First-principles data

compound	case	functional	remark	result
α-cristobalite SiO2(101) with 4.9 single silanols per nm²	N atom (in C4H13N2O3Si; bonded to 2 C and Si) of the adsorbed product of the step O-SiH(NMe2)2* + O3 → O-Si(NMe2)2(OOOH)* (earlier: SiH(NMe2)3 binds at O-H and loses NMe2 as HNMe2), coverage 0.61 per nm²	PBEsol ΔSCF on r2SCAN+rVV10 geometries	its lab check passed, but had no case like this; the product may have lower forms	core-level N 1s binding energy (from the vacuum level of the adsorbate-free surface, calibrated to one measured line) 404.42 eV
bare (-111) surface of monoclinic HfO2	N atom (in C2H6N; bonded to 2 C, and to Hf of the surface) of the adsorbed product of the step SiH(NMe2)3 → SiH(NMe2)2* + NMe2*, coverage 0.76 per nm²	PBEsol ΔSCF on r2SCAN+rVV10 geometries	its lab check passed, but had no case like this; the product may have lower forms	core-level N 1s binding energy (from the vacuum level of the adsorbate-free surface, calibrated to one measured line) 402.39 eV
β-Si3N4(10-10) with 4.5 NH2 and 4.5 NH per nm²	surface N atom (bonded to 3 H and Si; donating 2 H bonds to N, donating an H bond to O; level with the adsorbate-free surface's top heavy atom) beside reacted acetylacetone (enol) (split into C5H7O2 (with no bond to the surface) and H (on N)), coverage 0.76 per nm²	r2SCAN ΔSCF on r2SCAN+rVV10 geometries	its lab check passed, but had no case like this; other products may be lower	core-level N 1s binding energy (from the vacuum level of the adsorbate-free surface, calibrated to one measured line) 404.24 eV; core-level N 1s binding-energy shift (relative to the substrate's own line) 2.89 eV; initial-state part of the N 1s shift (relative to the substrate's own line) 1.93 eV; final-state (screening) part of the N 1s shift (relative to the substrate's own line) 0.96 eV
clean Si(100)-p(2×2) with buckled dimers	N atom (in C4H12NSi; bonded to 2 C and Si, and to Si of the surface) of reacted SiH2(NEt2)2 (split into C4H12NSi (on Si) and C4H10N (on Si)), coverage 0.42 per nm²	HSE06 ΔSCF on r2SCAN+rVV10 geometries	its lab check passed, but had no case like this; other products may be lower	core-level N 1s binding energy (from the vacuum level of the adsorbate-free surface, calibrated to one measured line) 405.21 eV
clean TiN(100)	N atom (in C9H24N3Zr; bonded to 2 C and Zr, and to Ti of the surface; one of 2 alike) of the adsorbed product of the step Zr(NEtMe)4 → Zr(NEtMe)3* + NEtMe*, coverage 0.86 per nm²	r2SCAN ΔSCF on r2SCAN+rVV10 geometries	its lab check passed, but had no case like this; the product may have lower forms; the hole is probably overscreened in this small cell	core-level N 1s binding energy (from the Fermi level, calibrated to one measured line) 399.08 eV; core-level N 1s binding-energy shift (relative to the substrate's own line) 1.86 eV; final-state (screening) part of the N 1s shift (relative to the substrate's own line) 1.04 eV
hydroxylated wurtzite ZnO(10-10), with 3.0 terminal OH, 3.0 bridging OH and 3.0 H2O per nm² of surface	N atom (in C6H18N3Sn; bonded to 2 C and Sn; accepting an H bond from O) of the adsorbed product of the step O-H* + Sn(NMe2)4 → O-Sn(NMe2)3* + HNMe2, coverage 0.75 per nm²	HSE06 ΔSCF on r2SCAN+rVV10 geometries	its lab check passed, but had no case like this; the product may have lower forms	core-level N 1s binding energy (from the vacuum level of the adsorbate-free surface, calibrated to one measured line) 403.14 eV
surface-hydroxylated anatase TiO2(001) (4.7 OH_t/nm²)	N atom (bonded to 2 C and Hf, and to Ti of the surface; one of 2 alike) of intact adsorbed Hf(NMe2)4, coverage 0.78 per nm²	HSE06 ΔSCF on r2SCAN+rVV10 geometries	its lab check passed, but had no case like this; the real surface's full reconstruction is left out; at best metastable, as a reacted form is lower	core-level N 1s binding energy (from the vacuum level of the adsorbate-free surface, calibrated to one measured line) 403.50 eV
adsorbate-free Pd (111) facet	N atom (in C6H18N3Ti; bonded to 2 C and Ti) of the adsorbed product of the step Ti(NMe2)4 → Ti(NMe2)3* + NMe2*, coverage 0.95 per nm²	RPBE ΔSCF on r2SCAN+rVV10 geometries	its lab check passed, but had no case like this; the product may have lower forms	core-level N 1s binding energy (from the Fermi level, calibrated to one measured line) 397.74 eV
ZrO2(-111) (monoclinic, hydroxylated, bridging OH at 4.5 nm⁻²)	N atom (bonded to 2 C and Sn; one of 2 alike) of intact adsorbed Sn(NMe2)4, coverage 0.75 per nm²	HSE06 ΔSCF on r2SCAN+rVV10 geometries	its lab check passed, but had no case like this; a bond of the surface opens	core-level N 1s binding energy (from the vacuum level of the adsorbate-free surface, calibrated to one measured line) 402.12 eV
adsorbate-free Cu (110) facet	N atom (in H3N2; bonded to 2 H and N, and to Cu of the surface) of the adsorbed product of the step N2H4 → NHNH2* + H* (N2H4 dissociates at a bond to H), coverage 0.93 per nm²	RPBE ΔSCF on r2SCAN+rVV10 geometries	the product may have lower forms	core-level N 1s binding energy (from the Fermi level, calibrated to one measured line) 400.29 eV
pristine Si0.5Ge0.5(100) with buckled dimers in a p(2×2) arrangement	N atom (bonded to 2 C and Hf, and to Si of the surface) of intact adsorbed HfCp(NMe2)3, coverage 0.82 per nm²	PBEsol ΔSCF on r2SCAN+rVV10 geometries	its lab check passed, but had no case like this; one random arrangement of the alloy; partly dissociated, with a bond stretched by over 18%; at best metastable, as a reacted form is lower	core-level N 1s binding energy (from the vacuum level of the adsorbate-free surface, calibrated to one measured line) 404.11 eV
bare Al(111)	N atom (in NH2; bonded to 2 H, and to 2 Al of the surface; one of 2 alike) of the adsorbed product of the step N2H4 → NH2* + NH2* (N2H4 dissociates at its N-N bond), coverage 0.91 per nm²	RPBE ΔSCF on r2SCAN+rVV10 geometries	its lab check passed, but had no case like this; the product may have lower forms	core-level N 1s binding energy (from the Fermi level, calibrated to one measured line) 398.80 eV